Computed values

r2SCAN+rVV10 on rescaled r2SCAN geometries run on ZrN in Fm-3m, Cl trapped at a vacancy of Zr, Cl next to 6 N and 4 Zr (remark: not checked against measurements; the small cell strains the interstitial, raising its energy) finished: interstitial Cl–vacancy binding energy without zero-point correction (positive = attractive) = 3.59 eV, zero-point-corrected vacancy binding energy E_bind of interstitial Cl (ZPE from r2SCAN, positive when binding is favorable) = 3.60 eV